{"compound": "ordered Cs0.6Li0.4Br", "space_group": "Imm2, #44", "system": "neutral Br-site vacancy (3-fold site), calculated in a cell of 30 atoms", "method": "vdW-DF2", "total spin magnetic moment of the cell [μB]": 1.011, "largest atomic spin magnetic moment [μB]": 0.022}
{"compound": "Sc2S3", "space_group": "Fddd, #70", "system": "vanadium at the Sc position (site 1 of 2), 1 out of 16", "method": "r2SCAN", "total spin magnetic moment of the cell [μB]": 2, "largest atomic spin magnetic moment [μB]": 1.784}
{"compound": "wurtzite-stannite Cu2ZnGeS4", "system": "Ir at the Ge position, 1 out of 4", "method": "PBEsol", "remark": "doubtful: the moment doesn't fit the electron count, so bands are partly filled on this k-mesh", "total spin magnetic moment of the cell [μB]": 0.628, "largest atomic spin magnetic moment [μB]": 0.206}
{"compound": "orthorhombic CaZrO3", "space_group": "Pnma, #62", "system": "Gd at the Ca position, 1 out of 8", "method": "r2SCAN", "remark": "doubtful", "total spin magnetic moment of the cell [μB]": 6.46, "largest atomic spin magnetic moment [μB]": 6.834}
{"compound": "BaSi4O9", "space_group": "P-6c2", "system": "Re substituting for Si (4-fold site), 1 in 8", "method": "LDA", "total spin magnetic moment of the cell [μB]": 1, "largest atomic spin magnetic moment [μB]": 0.740}
{"compound": "AgCu2BiF8", "space_group": "I422", "system": "neutral F vacancy, 24-atom cell", "method": "r2SCAN", "total spin magnetic moment of the cell [μB]": 3, "largest atomic spin magnetic moment [μB]": 0.735}
{"compound": "Pt7Cu", "space_group": "Fm-3m, #225", "system": "Ni at the Cu position, 1 out of 4", "method": "vdW-DF-cx", "remark": "doubtful", "total spin magnetic moment of the cell [μB]": 2.187}
{"compound": "AgFeI4", "space_group": "I-4, #82", "system": "Se at the I position, dopant: Se, 12.5%", "method": "PBEsol", "remark": "not the ground state", "total spin magnetic moment of the cell [μB]": 8.959, "largest atomic spin magnetic moment [μB]": 3.433}
{"compound": "Na2Li2SrP2", "space_group": "R-3m, #166", "system": "neutral P-site vacancy, calculated in a cell of 49 atoms", "method": "r²SCAN+rVV10", "remark": "doubtful", "total spin magnetic moment of the cell [μB]": 0.250, "largest atomic spin magnetic moment [μB]": 0.009}
{"compound": "Ba2CoPtO6", "space_group": "Fm-3m, #225", "system": "Fe at the Co position, 1 out of 4", "method": "HISS", "remark": "not the ground state", "total spin magnetic moment of the cell [μB]": 21, "largest atomic spin magnetic moment [μB]": 4.196}
{"compound": "KNaZn3O4", "space_group": "Cm, #8", "system": "neutral Na-on-Zn antisite (site 2 of 3), calculated in a cell of 27 atoms", "method": "r2SCAN", "total spin magnetic moment of the cell [μB]": 0.971, "largest atomic spin magnetic moment [μB]": 0.288}
{"compound": "In6PAs2Sb3", "space_group": "Cm, #8", "system": "neutral native As interstitial, calculated in a cell of 24 atoms", "method": "PBEsol", "remark": "doubtful: it relaxed to a cell whose proportions differ from the given one's by over 8%", "total spin magnetic moment of the cell [μB]": 0.223, "largest atomic spin magnetic moment [μB]": 0.051}